At the DFT-PBEsol level, an interstitial arsenic atom in ZnInGaO4 in R3m (ordered host, defect in charge state +3) (remark: its small supercell probably lowers the symmetry; rough, as an atom is too loosely held to be harmonic) shows a stretching force constant between As and O (the 3 nearest O) of 10.2 eV/Å², a stretching force constant between As and Zn (the 3 nearest Zn) of 5.8 eV/Å² and a stretching force constant between As and O (the 4th nearest O) of 0.3 eV/Å².
According to DFT-HSE06, an arsenic-for-oxygen substitution in corundum-type Ga2O3 (charge state +5, As relaxed off-center, resembling an interstitial–vacancy pair) (remark: rough, as a distortion around the defect is nearly unstable) has a stretching force constant between As and O (the nearest O among the neighbors of As and of its starting site) of 24.0 eV/Å², a stretching force constant between As and O (the 2nd nearest O among the neighbors of As and of its starting site) of 18.8 eV/Å², a stretching force constant between As and O (the 3rd nearest O among the neighbors of As and of its starting site) of 1.1 eV/Å², a stretching force constant between As and Ga (the nearest Ga among the neighbors of As and of its starting site) of 5.3 eV/Å², a stretching force constant between As and Ga (the 2nd nearest Ga among the neighbors of As and of its starting site) of 2.6 eV/Å² and a stretching force constant between As and Ga (the 3rd nearest Ga among the neighbors of As and of its starting site) of 2.4 eV/Å².